Task: estimate the DFT-r2SCAN result for the (11-20) surface plane of intermetallic Zr3WRe5 (R-3, No. 148).
Answer: surface energy 2.9 J/m²

Q: What does DFT (LDA) give for the (201) surface plane of zirconium nickel arsenide (ZrNi4As2) (P42/mnm, No. 136) (no spin)?
A: The surface energy is 1.9 J/m².

Task: estimate the DFT-r2SCAN result for the (100) surface of Ba3Sr9Bi4I6Br6 (P4/mmm).
Answer: surface energy 0.3 J/m²

Task: estimate the DFT-r2SCAN result for the (111) surface plane of Pr3AsO6 (Cmc21, No. 36) (remark: perhaps lowered by a distortion).
Answer: surface energy 0.8 J/m²

Task: estimate the DFT-r2SCAN result for the (100) surface plane of Li2MgNi2CuAs3 (Amm2, No. 38) (no spin).
Answer: surface energy 0.9 J/m²

Task: estimate the DFT-r2SCAN result for the (133) surface of Ta15C13 (C2/m).
Answer: surface energy 1.9 J/m²

Task: estimate the DFT-r2SCAN result for the (10-11) surface plane of Cu3MoAsSe3 (R3m, No. 160) (remark: may be polar).
Answer: surface energy 0.6 J/m²

Task: estimate the DFT-r2SCAN result for the (001) surface plane of orthorhombic CoP.
Answer: surface energy 1.3 J/m²

Task: estimate the r2SCAN+rVV10 result for the (121) surface plane of barium tin oxide (Ba3SnO) (Imma, No. 74).
Answer: surface energy 0.6 J/m²

Task: estimate the DFT-PBEsol result for the (001) surface plane of intermetallic TiTaCo (I4mm, No. 107).
Answer: surface energy 2.6 J/m²

Task: estimate the RPBE result for the (021) surface plane of monoclinic Cu6Sn5.
Answer: surface energy 0.6 J/m²

Q: What does DFT-r2SCAN give for the (121) surface of PdSe (P42/m)?
A: The surface energy is 0.7 J/m².